Calculated properties

Crystal & Space group & Case & Functional & Result \\
\hline
ordered Hf0.25Zr0.5Ti0.25O2 & Pm, No. 6 & +1.2% uniaxial deformation along [100] & PBEsol & unit-cell edge length a 6.421 Å; b 3.949 Å; cell parameter along the c axis 9.344 Å; mass per unit volume 3.761 g/cc; nearest-neighbor distance averaged over all atoms 1.935 Å; shortest Zr nearest-neighbour distance 1.941 Å \\
PbHgS2 & I4/mcm, No. 140 & - & r2SCAN & volume 23.0 Å³ per atom \\